Compound, Case, Method, Remark, Result
polar orthorhombic (Pca21) ZrO2 with uncompensated vacancies on 3.12% of the O sites, "(001) film at 0% biaxial strain, Zr32O62 cell, uniform polarization reversal through the tetragonal structure", LDA, not checked against measurements, "switching barrier 45.4 meV per formula unit; energy of the reversed state relative to the start, with the dopants left in place 0.2 meV per formula unit; spontaneous polarization (half the charge switched along c) 58.9 μC/cm²"
In-doped polar orthorhombic HfO2 (Pca2₁) with In on 6.25% of cation sites and charge-compensating vacancies on 1.56% of O sites, "biaxially strained (-2%) (001) film, single Hf30In2O63 SQS, coherent polarization reversal through the tetragonal structure", HSE06 on r²SCAN+rVV10 geometries, not checked against measurements, switching barrier 58.3 meV per formula unit